DFT results

Compound & Symmetry & System & Functional & Remark & Result \\
\hline
SnGe3Si & Cm & P substituting for Ge (site 1 of 6), 1 in 18 & PBEsol+D3 & doubtful: it includes the strain energy of another functional's geometry & substitution energy E$_{sub}$ 0.40 eV \\
(11-20)-oriented Al$_{3}$CuPd$_{2}$ surface & P-3m1 & t$_{film}$ = 4.3 Å & DFT-r2SCAN & - & DOS near E$_{F}$ (about ±0.2 eV) 0.323 states/eV per atom \\
(11-20)-oriented La$_{3}$GeS$_{2}$ surface & P-3m1 & t$_{film}$ = 4.2 Å & PET-OMat-S (machine-learned potential) & - & surface formation energy 0.87 J/m² \\
MgO$_{8}$Cl$_{2}$ & P2$_{1}$/c & selenium-on-chlorine substitution, sublattice concentration 1/8 & HSEsol & doubtful: the cell isn't fully relaxed & calculated widest gap in the density of states around E$_{F}$ 4.455 eV; calculated HOMO-LUMO gap 2.433 eV; net spin magnetic moment per cell 1 μ_B; highest spin moment of any atom 0.704 μ_B \\
V$_{6}$PdPtSi$_{3}$Ge & Pm & - & DFT-HSE06 & - & calculated bandgap energy 0.00 eV \\
CrAgRb$_{2}$Cl$_{6}$ & R-3 & selenium-on-chlorine substitution, sublattice concentration 1/18 & DFT-r2SCAN & doubtful & a-axis length 7.133 Å; lattice constant c 17.58 Å; mean distance between the dopant and its 2 nearest neighbours 2.491 Å; ΔV$_{atom}$/V$_{atom}$ 1.150 % \\
GaAl$_{2}$In$_{3}$P$_{6}$ & Cm & - & DFT-r2SCAN & - & calculated bandgap energy 1.77 eV \\
Pd5Au & Cmmm & - & DFT-r2SCAN & - & a-axis length 3.963 Å; b lattice parameter 11.84 Å; lattice constant c 3.924 Å; density 13.15 g cm⁻³; ⟨d$_{NN}$⟩ 2.770 Å; shortest interatomic distance d$_{min}$ 2.760 Å \\
HgCdZn$_{2}$Se$_{4}$ & I-42m & - & DFT-r2SCAN & - & formation enthalpy -0.66 eV atom⁻¹ \\
(11-20)-oriented BiSn$_{3}$LiTe$_{5}$ surface & R3m & t$_{film}$ = 8.8 Å & N12 & - & calculated lowest direct bandgap 0.764 eV \\
AlGa$_{3}$As$_{4}$ & P3m1 & silicon-on-arsenic substitution (site 1 of 4), sublattice concentration 1/16 & DFT-r2SCAN & - & substitution energy E$_{sub}$ 1.58 eV \\
AlGa$_{2}$Ti$_{4}$Ge$_{5}$ & C2 & niobium-on-titanium substitution (12-fold site), sublattice concentration 1/16 & DFT-PBEsol & - & DOS near E$_{F}$ (about ±0.4 eV) 0.440 states/eV per atom \\
Al$_{5}$Ni$_{3}$Pt$_{2}$ & P4/mmm & neutral nickel vacancy (14-fold site), supercell size: 40 atoms, reference: pure elements & DFT-r2SCAN & - & energy of formation 1.10 eV \\
PtRhV$_{6}$ & Pm-3 & iridium-on-rhodium substitution, sublattice concentration 1/4 & PET-OMAD-S (machine-learned potential) & - & substitution energy E$_{sub}$ -0.65 eV \\
LiAl2Pt3Pd6 & C2/m & - & DFT-r2SCAN & - & V/N 14.5 Å³/atom \\
Ir$_{3}$Se$_{2}$Te$_{4}$ & C2/m & - & DFT-PBEsol & - & V/N 22.0 Å³/atom \\